Crystal & Symmetry & Case & Theory & Remark & Result \\
\hline
surface-hydroxylated anatase TiO2(001) (4.7 OH_t/nm²) & - & C atom (in C7H20NSi, which has no bond to the surface; bonded to 2 H, N and C; one of 2 alike) of reacted SiMe3(NEt2) (turned into C7H20NSi (with H from the slab, with no bond to the surface)), surface coverage 0.78 nm⁻² & r2SCAN+rVV10 & the real surface's full reconstruction is left out; other products may be lower & bond distance R(C–H) 1.09 Å; bond distance R(C–N) 1.50 Å; bonded C–C distance 1.51 Å; vertical distance above the highest heavy atom of the adsorbate-free surface 2.7 Å \\
MgO & Fm-3m & Zn on Mg's site, charge +1, spin 1/2, about D2h symmetry & DD-PBE0 on HSE06 geometries & - & net spin magnetization summed over all Mg sites -0.02 electrons; net spin magnetization summed over all O sites 0.92 electrons; net spin magnetization summed over all Zn sites 0.11 electrons \\
monoclinic ZrO2 & P21/c & (Hf(Zr) + N(O)) complex, charge 0, spin 1/2, on the O site with 3 Zr at a mean 2.09 Å, about C1 symmetry, nucleus: Hf with 6 O at 2.04 to 2.24 Å and 1 N at 2.11 Å, part of the defect, 2.11 Å from the atom with the most spin & hybrid DFT (HSE06) & this charge is never the stable one & spin density integrated over the atom's Voronoi cell -0.002 electrons; s-orbital spin population in the atom's PAW sphere -0.001 electrons; N_d↑ − N_d↓ in the atom's PAW sphere -0.005 electrons \\
low-cristobalite SiO2(101) (single-silanol coverage: 4.9 nm⁻²) & - & band of the O-H stretch of weakly hydrogen-bonded OH bonded to Si (the higher in wavenumber of 2 such; 2 modes per cell) at the reacting site before the step O-SiMe3* + MoO2Cl2 → O-MoO2Cl* + SiMe3Cl (earlier: SiMe3(NMe2) binds at O-H and loses NMe2 as HNMe2), slab model with a cell area of 1.6 nm² & DFT-PBEsol & not checked against measurements & IR intensity per cell with the field normal to the surface 0.4 km/mol \\
one additional Cl atom incorporated in an amorphous Ta50N32O18 matrix & - & one cell, ground-state site, nearby Ta at 2.47, 2.55, 2.75 and 2.77 Å & DFT (r2SCAN) & a most stable site has a host atom moved to another place, and a lower one may have been missed; a learned potential made the glass & lowest of the three normal-mode frequencies of chlorine in a rigid host 216 cm^-1; intermediate of the three vibrational eigenfrequencies of the Cl atom in a static host 257 cm^-1; highest of the three local vibrational mode (LVM) frequencies of Cl in the frozen host 280 cm^-1 \\
clean Si0.5Ge0.5(100)-p(2×2) with buckled dimers & - & C atom (bonded to H and 2 C; C-C 1.37 to 1.43 Å) of intact adsorbed Ru(EtCp)2, surface coverage 0.82 nm⁻² & PBEsol ΔSCF on r2SCAN+rVV10 geometries & not checked against measurements; one random arrangement of the alloy; partly dissociated, with a bond stretched by over 18%; less sure, as electrons probably drifted into a level that the hole pulls down & core-level C 1s binding-energy shift (relative to C bonded to H, 2 C and Ru in gaseous Ru(EtCp)2, 1.43, 1.43 and 2.18 Å from its heavy neighbours) -0.77 eV \\
substitutional Cl on the O site in amorphous Ga-Zn-O (Ga:Zn = 5:1) & - & mean value over the sites & hybrid DFT (HSE06) & a learned potential made the glass; not checked against measurements & (1+/1-) CTL below the CBM 0.01 eV \\
gas-phase SiF2(CH3)(N(CH3)2) + HF ⟶ SiF3N(CH3)2 + CH4 & - & - & r2SCAN-D4//ωB97X-D3(BJ) & the same calculation in ωB97M-V missed its lab check on activation energies & ΔH‡(298 K) relative to separated reactants on the singlet surface 106.7 kJ mol⁻¹ \\